Within r²SCAN+U+rVV10, KBa<sub>2</sub>MnCl<sub>8</sub> [No. 2] is found to have a potassium 3p occupation number per atom of 6.0, a normalized first moment of the occupied K 3p projected density of states about the VBM of -11.94 eV, a barium 5p occupation number per atom of 6.0, a normalized first moment of the occupied Ba 5p projected density of states about the VBM of -11.03 eV, a manganese 3d occupation number per atom of 5.1 and a normalized first moment of the occupied Mn 3d projected density of states about the VBM of -3.74 eV.
Within DFT (r2SCAN), MnRuIr<sub>3</sub> [No. 12] is found to have a manganese 3d occupation number per atom of 5.6, a centre of gravity of the occupied Mn 3d states with respect to the Fermi energy of -3.04 eV, a ruthenium 4d occupation number per atom of 7.2, a centre of gravity of the occupied Ru 4d states with respect to the Fermi energy of -3.26 eV, an iridium 5d occupation number per atom of 7.9 and a centre of gravity of the occupied Ir 5d states with respect to the Fermi energy of -3.71 eV.
Within DFT (r2SCAN), Cs<sub>3</sub>PmSb<sub>2</sub>O<sub>6</sub> [No. 164] is found to have an antimony 5p occupation number per atom of 1.8, a normalized first moment of the occupied Sb 5p projected density of states about the VBM of -2.97 eV, an oxygen 2p occupation number per atom of 5.1 and a normalized first moment of the occupied O 2p projected density of states about the VBM of -1.98 eV.
Within r²SCAN+U+rVV10, Ni(NO<sub>3</sub>)<sub>2</sub>·6H<sub>2</sub>O [No. 2] is found to have a nitrogen 2p occupation number per atom of 1.8, a normalized first moment of the occupied N 2p projected density of states about the VBM of -7.80 eV, a hydrogen 1s occupation number per atom of 0.4, a normalized first moment of the occupied H 1s projected density of states about the VBM of -7.26 eV, a nickel 3d occupation number per atom of 8.2 and a normalized first moment of the occupied Ni 3d projected density of states about the VBM of -1.95 eV.
In<sub>3</sub>O<sub>3</sub>(PO<sub>4</sub>) [No. 160] was studied in DFT (r2SCAN), where its indium 5s occupation number per atom equals 0.5, its normalized first moment of the occupied In 5s projected density of states about the VBM equals -4.61 eV, its indium 5p occupation number per atom equals 0.7, its normalized first moment of the occupied In 5p projected density of states about the VBM equals -3.11 eV, its phosphorus 3p occupation number per atom equals 1.1 and its normalized first moment of the occupied P 3p projected density of states about the VBM equals -4.68 eV.
Within DFT (r2SCAN), Sc<sub>4</sub>Pt<sub>3</sub>Zn [No. 166] is found to have a scandium 3d occupation number per atom of 1.9, a centre of gravity of the occupied Sc 3d states with respect to the Fermi energy of -2.71 eV, a platinum 5d occupation number per atom of 9.0, a centre of gravity of the occupied Pt 5d states with respect to the Fermi energy of -3.84 eV, a zinc 3d occupation number per atom of 9.9 and a centre of gravity of the occupied Zn 3d states with respect to the Fermi energy of -7.53 eV.
Tl<sub>2</sub>NbOCl<sub>5</sub> [No. 107] was studied in r²SCAN+rVV10, where its thallium 6s occupation number per atom equals 2.0, its normalized first moment of the occupied Tl 6s projected density of states about the VBM equals -2.80 eV, its thallium 6p occupation number per atom equals 0.5, its normalized first moment of the occupied Tl 6p projected density of states about the VBM equals -2.30 eV, its niobium 4d occupation number per atom equals 2.9 and its normalized first moment of the occupied Nb 4d projected density of states about the VBM equals -3.35 eV.
Sc<sub>6</sub>SnGe<sub>2</sub>S<sub>3</sub> [No. 12] was studied in DFT (r2SCAN), where its scandium 3d occupation number per atom equals 1.8, its centre of gravity of the occupied Sc 3d states with respect to the Fermi energy equals -2.54 eV, its tin 5s occupation number per atom equals 1.4, its centre of gravity of the occupied Sn 5s states with respect to the Fermi energy equals -7.43 eV, its tin 5p occupation number per atom equals 3.2 and its centre of gravity of the occupied Sn 5p states with respect to the Fermi energy equals -1.91 eV.
Au<sub>4</sub>In<sub>3</sub>Sb [No. 25] was studied in DFT (r2SCAN), where its antimony 5s occupation number per atom equals 1.8, its centre of gravity of the occupied Sb 5s states with respect to the Fermi energy equals -9.26 eV, its antimony 5p occupation number per atom equals 3.3 and its centre of gravity of the occupied Sb 5p states with respect to the Fermi energy equals -3.69 eV.
C<sub>9</sub>H<sub>11</sub>NO<sub>5</sub> [No. 4] was studied in r²SCAN+rVV10, where its carbon 2p occupation number per atom equals 2.5, its normalized first moment of the occupied C 2p projected density of states about the VBM equals -5.41 eV, its hydrogen 1s occupation number per atom equals 0.7, its normalized first moment of the occupied H 1s projected density of states about the VBM equals -5.25 eV, its oxygen 2p occupation number per atom equals 4.4 and its normalized first moment of the occupied O 2p projected density of states about the VBM equals -3.70 eV.
ordered Hf<sub>0.5</sub>Zr<sub>0.5</sub>Se<sub>3</sub> [No. 6] was studied in r²SCAN+rVV10, where its hafnium 5d occupation number per atom equals 2.8, its zirconium 4d occupation number per atom equals 2.8, its selenium 4p occupation number per atom equals 4.3 and its normalized first moment of the occupied Se 4p projected density of states about the VBM equals -2.88 eV.
Within DFT (r2SCAN), Zr2SnN [R-3m] is found to have a zirconium 4d occupation number per atom of 2.8, a centre of gravity of the occupied Zr 4d states with respect to the Fermi energy of -3.03 eV, a tin 5s occupation number per atom of 1.4, a centre of gravity of the occupied Sn 5s states with respect to the Fermi energy of -7.90 eV, a tin 5p occupation number per atom of 2.8 and a centre of gravity of the occupied Sn 5p states with respect to the Fermi energy of -3.40 eV.
ZnSnO<sub>3</sub> [No. 167] was studied in DFT (r2SCAN), where its oxygen 2p occupation number per atom equals 5.2 and its normalized first moment of the occupied O 2p projected density of states about the VBM equals -2.28 eV.
Within DFT (r2SCAN), Sc<sub>5</sub>Co<sub>2</sub>Sn [No. 140] is found to have a scandium 3d occupation number per atom of 1.8, a centre of gravity of the occupied Sc 3d states with respect to the Fermi energy of -1.62 eV, a cobalt 3d occupation number per atom of 7.9, a centre of gravity of the occupied Co 3d states with respect to the Fermi energy of -2.03 eV, a tin 5s occupation number per atom of 1.4 and a centre of gravity of the occupied Sn 5s states with respect to the Fermi energy of -7.85 eV.
Fe3CrV2(PO4)6 [P1] was studied in r²SCAN+U, where its phosphorus 3p occupation number per atom equals 1.0, its normalized first moment of the occupied P 3p projected density of states about the VBM equals -5.86 eV, its oxygen 2p occupation number per atom equals 5.1 and its normalized first moment of the occupied O 2p projected density of states about the VBM equals -3.66 eV.
Within r²SCAN+rVV10, UPa$_3$K$_4$Se$_8$ [R$\bar{3}$m, rhombohedral] is found to have a potassium 3p occupation number per atom of 6.0, a centre of gravity of the occupied K 3p states with respect to the Fermi energy of -15.27 eV, a protactinium 6d occupation number per atom of 2.5, a protactinium 5f occupation number per atom of 1.8, a centre of gravity of the occupied Pa 5f states with respect to the Fermi energy of -0.91 eV and a uranium 6d occupation number per atom of 2.2.